| Crystal | System | Functional | Remark | Shortest Ag-Ag distance in the cluster [Å] | Minimum distance to surface N atoms [Å] | qB(cluster) [e] | net Hirshfeld spin moment of the cluster [Bohr magnetons] | Adhesion energy relative to the free cluster frozen in its supported geometry (positive = bound) [eV] |
|---|---|---|---|---|---|---|---|---|
| a 3-atom Ag cluster on bare cubic TaN(100), distorted | lowest heaped or upright form | PBEsol | a soft, vacancy-free slab, unlike the real crystal | 2.58 | 2.22 | -0.36 | 0.0 | 3.04 |
| Ag_5/TiN(100) (clean surface) | lowest flat-lying form | r2SCAN+rVV10 | - | 2.67 | 2.51 | -0.57 | 0.0 | 4.02 |